| compound | space group | case | method | result | measured |
|---|---|---|---|---|---|
| Cs2NiSb2 | P3121 | - | r2SCAN | net magnetization 0.00 μB/atom | - |
| Ba1 O6 P2 | No. 162 | - | PBE | mass density 4.51 g/cm3; energy relative to competing phases 251 meV per atom; cohesive energy Ec 5.32 eV per atom | Ba1 O6 P2 (amorphous): density = 3.66 g/cm³ (melt-quenched glass) |
| Al2 As2 Cs2 O7 | No. 44 | - | HSE06 | calculated direct gap Eg^dir 4.95 eV | - |
| GeSbTe | P3m1 | - | r2SCAN+D4 | mass density 6.12 g/cm3; energy relative to competing phases 47 meV per atom | - |
| Na5 Rb1 Se3 | No. 164 | - | r2SCAN | ΔEf -1.24 eV per atom | - |
| zinc-blende LiI | F-43m | - | r2SCAN+rVV10 | bulk modulus 17 GPa | LiI (Fm-3m): bulk modulus = 17.3 GPa (ultrasonic) |
| Fe1 H8 Mg2 Sr1 | No. 164 | spin polarization neglected | r2SCAN | mass density 2.94 g/cm3; cohesive energy Ec 2.82 eV per atom | - |
| Ca1 Li2 Na2 P2 | No. 166 | - | HSE06 | calculated direct gap Eg^dir 2.07 eV | - |